DFT results

r2SCAN run on polar orthorhombic (Pca21) Hf0.5Zr0.5O2 with S on 1.56% of the anion sites, stress-free, one quasi-random Hf16Zr16O63S cell (remark: not checked against measurements) finished: Hill bulk modulus = 207 GPa, Hill shear modulus = 108 GPa
r2SCAN+rVV10 run on polar orthorhombic (Pca21) HfO2 with Y on 6.25% of the cation sites and Mo on 3.12% of the cation sites, stress-free, one quasi-random Hf29Y2MoO64 cell (remark: not checked against measurements) finished: Hill bulk modulus = 214 GPa, Hill shear modulus = 114 GPa
r2SCAN+rVV10 run on tetragonal (P42/nmc) ZrO2 with Si on 3.12% of the cation sites and Ti on 3.12% of the cation sites, stress-free, one quasi-random Zr30SiTiO64 cell (remark: not checked against measurements) finished: Hill bulk modulus = 185 GPa, Hill shear modulus = 51 GPa
r2SCAN run on polar orthorhombic (Pca21) HfO2 with La on 12.5% of the cation sites and compensating vacancies on 3.12% of the O sites, with the dopants filling adjacent cation planes in turn, normal to the polar phase's b axis, stress-free, Hf28La4O62 cell (remark: not checked against measurements) finished: Hill bulk modulus = 187 GPa, Hill shear modulus = 93 GPa
r2SCAN+rVV10 run on monoclinic (P21/c) ZrO2 with Ca on 6.25% of the cation sites and Mo on 6.25% of the cation sites, stress-free, one quasi-random Zr28Ca2Mo2O64 cell (remark: not checked against measurements) finished: Hill bulk modulus = 149 GPa, Hill shear modulus = 85 GPa
r2SCAN+rVV10 run on P21/c ZrO₂ with 3.12% of the cations replaced by La and 3.12% by V, zero pressure, one Zr₃₀LaVO₆₄ SQS (remark: not checked against measurements) finished: Hill bulk modulus = 204 GPa, Hill shear modulus = 55 GPa
LDA run on Ba,Ta-codoped polar orthorhombic HfO₂ (Pca2₁) with 6.25% Ba and 12.5% Ta on the cation sites, zero pressure, one Hf₂₆Ta₄Ba₂O₆₄ SQS (remark: not checked against measurements) finished: Hill bulk modulus = 211 GPa, Hill shear modulus = 104 GPa
r2SCAN+rVV10 run on Hf₀.₅Zr₀.₅O₂, tetragonal, S.G. P42/nmc, cation sites 3.12% Sr and 3.12% W, zero pressure, one Hf₁₅Zr₁₅SrWO₆₄ SQS (remark: not checked against measurements) finished: Hill bulk modulus = 184 GPa, Hill shear modulus = 56 GPa